{"formula": "Cu self-adatom on Cu(111) with 25 at.% Ni in the outermost layer", "xc": "PBEsol", "remark": "not checked against measurements; the added element's arrangement is assumed", "adatom migration barrier for hopping in the most favorable direction [eV]": 0.195}